the study of doping limits (r2SCAN, against HSE06's band edges) gives AlKP₂ (space group P2₁2₁2₁, No. 19) a p-type doping limit above the VBM of 0.19 eV.
the study of doping limits (r2SCAN+rVV10, against HSE06's band edges) predicts that SiS2 (space group P42/nmc) has a p-type doping limit above the VBM of -1.10 eV and an EC − EF at the n-type doping limit of -0.75 eV.
the study of doping limits (r2SCAN+rVV10, against HSE06's band edges) gives WTeSe (space group P6₃mc, No. 186) a p-type doping limit above the VBM of -1.37 eV and an EC − EF at the n-type doping limit of -0.80 eV.
the study of doping limits (r2SCAN, against HSE06's band edges) gives PtNiP₄ (space group P2₁/c, No. 14) a p-type doping limit above the VBM of -0.85 eV and an EC − EF at the n-type doping limit of -1.34 eV.
the study of doping limits (r2SCAN+rVV10, against HSE06's band edges) predicts that GaKSb₄Si₂Se₁₂ (space group P4̄2c, No. 112) has a p-type doping limit above the VBM of 1.11 eV, an EC − EF at the n-type doping limit of 0.84 eV and a lower of the n-type and p-type doping limits of 0.84 eV.
the study of doping limits (r2SCAN+rVV10, against HSE06's band edges) predicts that LaZnAsO (space group R-3m) has a p-type doping limit above the VBM of -0.78 eV and an EC − EF at the n-type doping limit of 0.51 eV.
the study of doping limits (r2SCAN, against HSE06's band edges) gives Ba4Ce2BiNbO12 (space group R-3) a p-type doping limit above the VBM of 0.90 eV.
the study of doping limits (r2SCAN+rVV10, against HSE06's band edges) gives Sc4C3 (space group I-43d) a p-type doping limit above the VBM of -0.50 eV and an EC − EF at the n-type doping limit of -0.33 eV.
the study of doping limits (r2SCAN, against HSE06's band edges) gives 15R-carborundum (space group R3m, No. 160) a p-type doping limit above the VBM of -0.66 eV and an EC − EF at the n-type doping limit of -1.64 eV.
the study of doping limits (r2SCAN, against HSE06's band edges) gives CdZn3S4 (space group I-42m) a p-type doping limit above the VBM of -0.21 eV and an EC − EF at the n-type doping limit of -0.09 eV.
the study of doping limits (r2SCAN, against HSE06's band edges) gives NbBeLiO₃ (space group P3m1, No. 156) a p-type doping limit above the VBM of -0.62 eV and an EC − EF at the n-type doping limit of 1.23 eV.
the study of doping limits (r2SCAN+rVV10, against HSE06's band edges) gives Ga₃Mg₆Li₂NaTe₁₂ (space group I4̄2m, No. 121) a p-type doping limit above the VBM of 1.07 eV, an EC − EF at the n-type doping limit of 1.04 eV and a lower of the n-type and p-type doping limits of 1.04 eV.
the study of doping limits (r2SCAN, against HSE06's band edges) gives CuSr₄Li₇Si₄O₁₆ (space group P4̄, No. 81) a p-type doping limit above the VBM of -0.92 eV and an EC − EF at the n-type doping limit of 3.85 eV.
the study of doping limits (r2SCAN, against HSE06's band edges) predicts that Si₆P₂S₉ (space group P4̄3m, No. 215) has a p-type doping limit above the VBM of 0.59 eV and an EC − EF at the n-type doping limit of -0.07 eV.
the study of doping limits (r2SCAN, against HSE06's band edges) gives MgLi₂GeSe₄ (space group I4̄, No. 82) a p-type doping limit above the VBM of 0.92 eV, an EC − EF at the n-type doping limit of 1.13 eV and a lower of the n-type and p-type doping limits of 0.92 eV.
the study of doping limits (r2SCAN, against HSE06's band edges) predicts that Y4O5Te (space group P-3m1) has a p-type doping limit above the VBM of -1.12 eV and an EC − EF at the n-type doping limit of -0.11 eV.
the study of doping limits (r2SCAN+rVV10, against HSE06's band edges) gives In2Ge2O7 (space group Fd-3m) a p-type doping limit above the VBM of 1.42 eV and an EC − EF at the n-type doping limit of -0.93 eV.
the study of doping limits (r2SCAN+rVV10, against HSE06's band edges) gives Mg₂SeS₃ (space group P2₁, No. 4) a p-type doping limit above the VBM of 0.03 eV and an EC − EF at the n-type doping limit of 1.14 eV.
the study of doping limits (r2SCAN, against HSE06's band edges) predicts that Nd₂SeS₂ (space group Pnma, No. 62) has a p-type doping limit above the VBM of -0.12 eV and an EC − EF at the n-type doping limit of -1.50 eV.
the study of doping limits (r2SCAN+rVV10, against HSE06's band edges) predicts that Al₂Cd₂LiNaF₁₂ (space group P312, No. 149) has a p-type doping limit above the VBM of 1.00 eV.
the study of doping limits (r2SCAN, against HSE06's band edges) predicts that Y₂La₂O₅Se (space group P3̄m1, No. 164) has a p-type doping limit above the VBM of -0.12 eV and an EC − EF at the n-type doping limit of -0.27 eV.
the study of doping limits (r2SCAN+rVV10, against HSE06's band edges) gives MoWTe₄ (space group Pmmn, No. 59) a p-type doping limit above the VBM of -0.74 eV and an EC − EF at the n-type doping limit of -0.58 eV.
the study of doping limits (r2SCAN, against HSE06's band edges) gives SmLaCs₂S₄ (space group Pmma, No. 51) a p-type doping limit above the VBM of 0.28 eV and an EC − EF at the n-type doping limit of -0.78 eV.
the study of doping limits (r2SCAN, against HSE06's band edges) predicts that HgLi₂SiTe₂S₂ (space group C2, No. 5) has a p-type doping limit above the VBM of 0.74 eV, an EC − EF at the n-type doping limit of 0.76 eV and a lower of the n-type and p-type doping limits of 0.74 eV.